First-principles data

In4Au4AgNi7 (P-43m)
functional: DFT-PBEsol
volume: 14.6 Å³/atom

Zn2Pd6B (Fm-3m), (111)-oriented surface, 4.6 Å film
functional: DFT-HSE06
theoretical band gap: 0.00 eV

Mg2Cd3Se3Te2 (R3m)
functional: HISS
theoretical band gap: 1.55 eV

Al5Mo (R-3c), Li substitutional on Mo, 1 in 8
functional: DFT (LDA)
remark: doubtful: it includes the strain energy of another functional's geometry
substitution energy: 1.92 eV

barium manganese tetrafluoride (Cmc2_1), (010)-oriented surface, 15.1 Å film
functional: HSEsol
remark: not the ground state
electron affinity: 1.46 eV

Sn2IrEu (Cmcm)
functional: DFT-PBEsol
net moment: 1.71 μB/atom

ordered In0.8Al0.2N (Cm), neutral In vacancy defect (site 2 of 4), 30-atom cell, from the pure elements
functional: MACE-MPA-0 (machine-learned potential)
defect formation energy: 4.97 eV

AlIrNbLi (F-43m), (110)-oriented surface, 8.6 Å film
functional: MACE-MPA-0+D3(BJ) (machine-learned potential)
surface energy: 2.53 J/m2

MgCd5Hg2Te8 (Pm), neutral Te vacancy (site 1 of 8), 32-atom cell
functional: DFT-r2SCAN
density of states within about 0.4 eV of the Fermi level: 0.143 states/eV per atom

AlBi2ScO6 (P2_1/c), (010)-oriented surface, 5.6 Å film
functional: DFT-PBEsol
ionization energy: 5.39 eV

Sc4As3Se (Cmmm), neutral As vacancy defect (site 1 of 2), 32-atom cell, from the pure elements
functional: DFT-HSE06
remark: doubtful: it includes the strain energy of another functional's geometry
defect formation energy: 3.94 eV

IrGe (Pnma), (110)-oriented surface, 6.0 Å film
functional: DFT-r2SCAN
density of states within about 0.2 eV of the Fermi level: 0.474 states/eV per atom